Calculated properties

r2SCAN+rVV10 gives the band of the skeletal bend at C bonded to O and Ru (mixed with the skeletal bend at Ru bonded to seven C and O; skeletal bend at CH bonded to two C and Ru; the highest in wavenumber of 3 such; 2 modes per cell) at the reacting site after the step O-H* + RuCpEt(CO)2 → O-Ru(C5H5)(CO)2* + C2H6 on α-cristobalite SiO2(101) slab bearing 4.9 single silanols (≡Si-OH) per square nanometer of surface (1.6 nm² supercell) (remark: such values missed their lab check in r2SCAN+rVV10; the product may have lower forms) a ν̃_harm of the band's lowest-wavenumber component of 579 cm^-1 and a maximum harmonic wavenumber among the band's modes of 594 cm^-1.